Computed values

Formula & Space group & Case & Method & Remark & Result \\
\hline
N_O in low-density a-InGaZnO$_4$ (4.75 g/cm³) & - & on a threefold O site with In neighbors at 2.11, 2.14 and 2.26 Å in the pristine host, Fermi energy at the conduction band edge, with respect to ½N$_2$ and ½O$_2$ & r2SCAN meta-GGA & a learned potential made the glass; not checked against measurements, and a related check on crystals missed; a single hole may be bound too weakly; one site in one model & energy of formation for charge state 0 4.44 eV \\
reaction SiN(CH3)2* → N(CH3)2* + Si* on Si-terminated tetragonal MoSi2(112) & - & - & optB88-vdW//rev-vdW-DF2 & the same calculation in rev-vdW-DF2 missed its lab check; no saddle, as the path falls straight to the products; the top lies below the separated reactants or products & forward barrier on the proposed reaction coordinate, measured from the adsorbed reactant -0.09 eV \\
SiF$_3$I(ads) → SiF$_2$I(ads) + F(ads) on CoSi(100) with mixed Co/Si termination & - & - & optB88-vdW//rev-vdW-DF2 & not checked against measurements & reaction energy for separately adsorbed reactants and products -0.94 eV \\
yttrium aluminum garnet (YAG) & - & silicon atom occupying an aluminum lattice site ($\mathrm{Si_{Al}}$), Wyckoff position 24d, 4 O neighbors, mean distance 1.77 Å, chemical potentials referenced to the elemental phases (Δμ$_i$ = 0) & r²SCAN with HSE06 band edges & not checked against measurements & formation energy with the Fermi level at midgap -0.04 eV; lowest-formation-energy charge state at midgap 1 e \\
alpha-alumina & R$\bar{3}$c & fluorine–vacancy complex ($\mathrm{F_{O}}$–$\mathrm{Vac_{Al}}$), lowest-energy structure taken separately for each charge & r2SCAN meta-GGA & the supercell may bias an open shell's anisotropy; not checked against measurements & P$_{min}$ (q = 0), lowest principal value of the elastic dipole tensor P$_{ij}$ (P > 0 for expansion) 2.5 eV; intermediate eigenvalue of the elastic dipole tensor in charge state 0 (positive for lattice expansion) 4.9 eV; P$_1$ in the 0 charge state (elastic dipole principal values ordered P$_1$ ≥ P$_2$ ≥ P$_3$, positive for dilatation of the crystal) 6.1 eV \\
defect complex V_O + 2 Cl near the heterointerface of an amorphous HfO$_2$ film on amorphous In$_2$O$_3$ & - & 0.6 angstroms inside the In$_2$O$_3$ (amorphous) from interface 1 & r2SCAN meta-GGA & one site in one model; a lower structure may be missing; includes a wider rearrangement of the stack; not checked against measurements & E$_{bind}$(2 Cl) referenced to free atoms, positive for binding, at E$_F$ = midgap of a-In$_2$O$_3$ 2.41 eV; binding energy of 2 Cl relative to free atoms (positive = bound), with the Fermi level at the conduction band minimum of amorphous In$_2$O$_3$ 3.53 eV \\
amorphous ZrO2 between TiN(001) electrodes with 5.2 more O per nm² & - & Zr atom (bonded to 6 O at 1.91 to 2.21 Å; 3.2 Å into the amorphous ZrO2 from the electrode's outer plane) in a stack & PBEsol ΔSCF on r²SCAN geometries & atoms' shifts narrowly missed their lab check; one small model of the interface; the oxide's binding energies are probably too high & Zr 3d binding energy relative to gas-phase ZrF$_4$ (solid referenced to the Fermi level, gas to the vacuum level) -9.59 eV \\
a-In–Ga–Zn–O with cation ratio In:Ga:Zn = 2:1:1 & - & In atom (with a share of the trapped electrons; neighbours O at 2.14, 2.28 and 2.31 Å; nearest metal In at 3.00 Å; 2.92 Å from the defect) at an O vacancy holding one H (charge -1; as H on metal; the missing O was bonded to 4 In; nearest metals In at 1.9 Å, In at 2.4 Å, In at 2.7 Å, In at 2.9 Å and In at 3.5 Å) & r2SCAN meta-GGA & such values missed their lab check, which had only other elements; a learned potential made the glass; it may ionize in a larger cell; metals trap two of the electrons, and in HSE06 such forms are almost never as stable as charge +1 & ¹¹⁵In nuclear quadrupole coupling constant (C_Q) -287 MHz; EFG tensor asymmetry 0.83 \\
amorphous Si$_3$N$_4$ film surface with NH$_2$ and NH site densities of 4.3 and 4.3 nm⁻², respectively & - & reaction N-H* + Zr(NMe2)4 → N-Zr(NMe2)3* + HNMe2 (Zr(NMe2)4 = tetrakis(dimethylamido)zirconium), 1.16 nm² supercell & HSE06-D3(BJ)//r²SCAN+rVV10 & r2SCAN+rVV10 missed its lab check on barriers; crowded by its periodic images; its edge-sharing tetrahedra may be unusually reactive; one patch of a glass that a learned potential made; the slab has a lower form & energy barrier with respect to the adsorbed state 0.36 eV; transition-state level, with the zero of energy at the separated reactants -0.95 eV \\
crystalline InGaZnO$_4$ (R3m) containing 7.7×10²⁰ cm⁻³ of substitutional Be on 6.25% of the Zn positions & - & crystalline, separate Ga and Zn layers, periodic dopants (q = 0), undoped r2SCAN cell, w/o SOC & LAK on r²SCAN geometries & not checked against measurements & number of free carriers each dopant contributes to the host bands 0.00 \\
HfNi$_2$Si$_2$ & I4/mmm & geometry optimized at the r²SCAN level & r²SCAN + Boltzmann transport with a constant mean free path & not checked against measurements & transverse ordinary magnetoresistance Δρ/ρ$_0$ (three-axis mean, B × mean free path = 100 T·nm) 0.76 %; transverse ordinary magnetoresistance Δρ/ρ$_0$ (three-axis mean, B × mean free path = 1000 T·nm) 25 %; ordinary (orbital) longitudinal magnetoresistance averaged over three axes at a field–mean-free-path product of 100 T nm 0.37 %; ordinary (orbital) longitudinal magnetoresistance averaged over three axes at a field–mean-free-path product of 1000 T nm 16 % \\
O segregated to the coincidence interface between Cu(111) and Ru(0001) & - & areal solute density 1/0.72 nm⁻², commensurate 13:12 surface cells, θ = 16.1°, ε(Ru) = -2.7%, -2.7% & DFT (PBEsol) & the same calculation in r2SCAN missed its lab check; an idealized interface, with no sites tried inside the Ru; the conductor would break within itself first & effect of solute on work of separation, per solute atom, Rice-Wang (positive = cohesion-enhancing, negative = embrittling), Cu-side fracture surface carrying the solute -1.10 eV \\
rocksalt BaO & - & stress-free, space group Fm-3m & r²SCAN+rVV10 & not checked against measurements & shortest pseudocubic lattice constant 5.521 Å; middle pseudocubic lattice constant 5.521 Å; longest pseudocubic lattice constant 5.521 Å; formula unit volume V$_{fu}$ 42.08 Å3; maximum displacement from an ideal lattice site 0.00 Å \\
wz-AlN:Zn,Ge with 12.5% Zn and 12.5% Ge as percentages of all cation sites & - & cell and ions relaxed to zero stress, single Al$_{36}$Zn$_6$Ge$_6$N$_{48}$ SQS cell & r2SCAN meta-GGA & - & piezoelectrically stiffened longitudinal sound velocity along the c axis 9.89 km/s \\
CH3C(C)CH adsorbed on Si-terminated Mo3Si(110) & - & - & rev-vdW-DF2 & - & nearest-neighbour C_ads–Si_surf distance 1.86 Å; nearest-neighbour C_ads–Mo_surf distance 2.08 Å; r$_{max}$(C–C), adsorbate-internal bonds 1.50 Å; longest intra-adsorbate C-H bond length 1.10 Å \\
bare Ru(0001) & - & reaction HBpin → B(pin)* + H* (HBpin = pinacolborane), 1.01 nm² cell & r²SCAN+rVV10 & this method missed its lab check on barriers; a higher saddle may lie on the way & transition-state level, with the zero of energy at the separated reactants -1.98 eV; largest barrier from any local minimum along the path 0.06 eV \\
Ta2CrB2 & P4/mbm & r2SCAN structure & LAK & - & ρ₀λ product along a (constant mean free path approximation) 33.0 ×10⁻¹⁶ Ω m²; c-axis ρ₀λ figure of merit in the constant-mean-free-path approximation 23.9 ×10⁻¹⁶ Ω m²; resistivity-mean free path product ρλ in the constant-λ approximation (from the orientationally averaged conductivity) 29.3 ×10⁻¹⁶ Ω m² \\
gas-phase reaction CH2Br2 → CH2Br + Br & - & - & a collision-limit estimate on ωB97M(2)//PBE0-D3(BJ) & not checked against measurements & upper-limit estimate of log10(k$_∞$ / s⁻¹) at T = 200 °C -12.9; upper-limit estimate of log10(k$_∞$ / s⁻¹) at T = 300 °C -7.7; upper-limit estimate of log10(k$_∞$ / s⁻¹) at T = 400 °C -4.0 \\
gas-phase reaction BMe2(NEt2) → BMe2 + NEt2 & - & - & CCSD(T)//PBE0-D3(BJ) & not checked against measurements & bond dissociation energy at 298 K (as an enthalpy) 518.7 kJ/mol \\
an extra Ga atom in phosphosilicate glass with one P to eight Si & - & charge +1, Fermi level at mid-gap, mean over cells' lowest sites & r2SCAN meta-GGA & not checked against measurements; the glass is a bond-switching model & formation energy with μ_Ga = E(bulk Ga) 0.63 eV; solution energy relative to a free gallium atom -2.21 eV \\
amorphous TiO2 with 4.1 OH per nm² & - & reaction C2H5O* → C2H4 + O* + H* at a full inhibitor layer of ethanol (bound by EtOH + OH* → C2H5O* + H2O; 4.1 per nm²), 1.46 nm² cell & transition-state theory on optB88-vdW//r²SCAN+rVV10 & r2SCAN+rVV10 missed its lab check on layers' densities and losses; one patch of a glass that a learned potential made & forward Arrhenius activation energy at 250 °C 1.52 eV; base-10 logarithm of the forward rate constant in s⁻¹ at 250 °C -2.3; decadic logarithm of the reverse reaction rate constant, k in s⁻¹, at 250 °C -1.8; activation energy from the local Arrhenius slope for gaseous product desorption at 250 °C 0.40 eV; log10 k in s⁻¹ for the product desorption step at 250 °C 11.2 \\
a-In–Ga–Zn–O with cation ratio In:Ga:Zn = 1:3:2 & - & O atom (bonded to 1 In, 2 Ga and 1 Zn at 1.89 to 2.39 Å), non-defective cell, melt-quench realization 4 & r²SCAN with semicore states & such values missed their lab check; a learned potential made the glass & NQCC C_Q for ¹⁷O -1.84 MHz \\
amorphous In-Zn oxide (In:Zn = 1:1) & - & In atom (bonded to 6 O; 2.76 Å from the defect) at interstitial H (charge -1; as H on metal; nearest metals Zn at 1.7 Å, In at 1.8 Å, Zn at 2.5 Å, In at 2.8 Å and Zn at 3.3 Å) & r2SCAN meta-GGA & such values missed their lab check, which had only other elements; a learned potential made the glass; usually not the lowest form at this charge & ¹¹⁵In nuclear quadrupole coupling constant (C_Q) 160 MHz; EFG tensor asymmetry 0.55 \\
gaseous SnMe(CF3)⁻ & - & doublet, anion of: methyl(trifluoromethyl)tin & ωB97X-D3(BJ) & - & center-to-ligand d$_{min}$(Sn–C) 2.225 Å; max. central atom-ligand distance d(Sn-C) 2.299 Å; angle subtended at Sn by two C atoms 89 deg \\
*AlH(CH$_3$)$_2$I → *Al(CH$_3$)$_2$I + *H on Al$_3$Ta(110) (Al-terminated) & - & - & harmonic transition-state theory on RPBE//rev-vdW-DF2 & the saddle is mainly another motion than the bond's breaking & log₁₀ of the forward rate constant k$_f$ (s⁻¹) at 200 °C 1.7; log₁₀ of the forward rate constant k$_f$ (s⁻¹) at 300 °C 3.3; log₁₀ of the forward rate constant k$_f$ (s⁻¹) at 400 °C 4.4; lg(k$_{rev}$/s⁻¹) at 300 °C, site-normalised, unit coverages 6.2 \\
indium zinc oxide (amorphous, 1 In per 5 Zn) & - & O atom (bonded to 1 In and 3 Zn; 3.06 Å from the defect) at interstitial H (charge -1; as a hydroxyl; nearest metals Zn at 2.4 Å, Zn at 2.4 Å, Zn at 2.6 Å, Zn at 2.8 Å and Zn at 2.9 Å) & HSE06 on r²SCAN geometries & such values missed their lab check; a learned potential made the glass; it may ionize in a larger cell; metals trap two of the electrons, and in HSE06 such forms are almost never as stable as charge +1; includes a lasting rearrangement of the glass & NQCC C_Q for ¹⁷O 1.60 MHz \\
one N2 molecule on free-standing pristine hexagonal bilayer SiO2 & - & - & transition-state theory on rev-vdW-DF2 on r²SCAN+rVV10 geometries & not checked against measurements; rough, by a factor of ten or more; no tunnelling & log10 k (through-sheet barrier-crossing rate k in s⁻¹ per opening, from gas at 1 bar, 25 °C) -9.5; log10 k (through-sheet barrier-crossing rate k in s⁻¹ per opening, from gas at 1 bar, 400 °C) -1.4 \\
single C atom on a freestanding 1H-WS$_2$ monolayer with one S vacancy in the top surface & - & - & r²SCAN+rVV10 & r2SCAN+rVV10 missed the one such barrier measured; bonds of the sheet break open & energy of the penetration transition state with respect to the isolated atom -1.79 eV \\
reaction CN* → C* + N* on Al-terminated γ-TiAl(110) & - & - & RPBE//rev-vdW-DF2 & - & transition-state energy relative to the adsorbed reactant 0.82 eV \\
a-In–Ga–Zn–O with cation ratio In:Ga:Zn = 1:3:6 & - & O atom (neighbours Ga at 1.86 Å (which has 4 O), Zn at 1.92 Å (3 O), Zn at 2.13 Å (4 O), In at 2.29 Å (6 O); 2.5 Å from the defect) at an O vacancy (charge +2; the missing O was bonded to 1 Ga and 3 Zn; nearest metals Zn at 2.2 Å, Ga at 2.5 Å, Zn at 2.6 Å, Zn at 2.7 Å and Zn at 3.4 Å) & r²SCAN ΔSCF & not checked against measurements; a learned potential made the glass; without the cell's charged background, about 0.2 eV higher per unit of positive charge & XPS chemical shift ΔE$_b$ of the O 1s level relative to its mean in the defect-free film 0.86 eV \\
acetone adsorbed on Si(100)-(2×1), with one Cl on each dimer atom & - & coverage 0.85 per nm², reacted: its O on 1 Si, 1 of its C on 1 Si, inserted into a surface bond, and in the surface 1 Si-Si bond opened & rev-vdW-DF2//r²SCAN+rVV10 & not checked against measurements; other products may be lower & energy change on reactive adsorption of the gas-phase molecule (negative if exothermic) -0.50 eV \\
pristine (100) surface of TiN & - & reaction C4H9S* → C4H9* + S* at a full inhibitor layer of butanethiol (bound by BuSH → C4H9S* + ½ H2; 5.6 per nm²), 1.78 nm² supercell & r²SCAN+rVV10 & - & d$_{TS}$(S–C) of the bond cleaved in the reaction 2.91 Å; lower bound on the imaginary frequency of the transition state 451 cm^-1 \\